Simulation summary

compound, space group, case, theory, remark, result
ordered Ge0.5Si4.5C, Pmm2, [100] axis strained uniaxially by +1.6%, GFN1-xTB (tight binding), -, total energy per atom referenced to zero strain 2.254 meV atom⁻¹; uniaxial stress (tension positive) 2.531 GPa
TiTa2NbC4, Pmm2, -, MACE-MPA-0 (machine-learned potential), -, frequency of the lowest Γ-point optical mode (negative values denote imaginary frequencies) 112.0 1/cm
NiTa7, P4/mmm, same cell size and shape as TiTa7, DFT (r2SCAN), -, "average nearest-neighbor distance ⟨dNN⟩ 2.845 Å; ⟨dNN⟩ (Ni site, 8-fold coordination) 2.835 Å"
SnSb2Te4, R-3m, +1.2% biaxial strain in the (0001) plane, hybrid DFT (HSE06), -, computed minimum vertical band gap 0.481 eV
Ga5P2AsSb2, R3m, -, DFT (LDA), -, mean atomic volume 23.4 Å³/atom
Fr2AgBiBr2Cl4, I4/mmm, -, hybrid DFT (HSE06), -, computed minimum vertical band gap 3.644 eV
Pt5IrGe2Si, Amm2, -, DFT (r2SCAN), -, electronic DOS in a window of about ±0.2 eV centered on the Fermi energy 0.268 states/eV per atom
ordered Ga0.2In0.8As, Cm, -, r2SCAN+D4+SOC, doubtful: it includes the strain energy of another functional's geometry, enthalpy of formation -0.38 eV/atom
In2Ga2AlAs2Sb3, Cm, -, MACE-MPA-0+D3(BJ) (machine-learned potential), -, incompressibility 54 GPa
MoC, P2_1/m, -, DFT (r2SCAN), -, electronic DOS in a window of about ±0.4 eV centered on the Fermi energy 0.476 states/eV per atom; highest Γ-point phonon frequency of the simulation cell 626.4 1/cm
Ti4N2PSe, P-6m2, -, DFT (r2SCAN), -, electronic DOS in a window of about ±0.2 eV centered on the Fermi energy 0.383 states/eV per atom
ordered Hf0.5Ti0.5O2, Pmn2_1, same cell size and shape as HfZrO4, DFT (LDA), -, computed minimum vertical band gap 1.229 eV
Cu2MnSiSe4, I-42m, -, DFT (r2SCAN), -, mean atomic volume 21.7 Å³/atom
AuAg, C2/m, -, AM05, -, electronic DOS in a window of about ±0.4 eV centered on the Fermi energy 0.258 states/eV per atom
CaAu2Sn2, P21/m, on the lattice of BaAu2Sn2, TPSS, -, electronic DOS in a window of about ±0.2 eV centered on the Fermi energy 0.463 states/eV per atom
Ca2VAsO7, Cm, [100] axis strained uniaxially by +0.5%, DFT (r2SCAN), -, frequency of the lowest Γ-point optical mode (negative values denote imaginary frequencies) 109.0 1/cm; average high-frequency dielectric constant 3.156; long-wavelength refractive index n∞ averaged over polarisation directions 1.776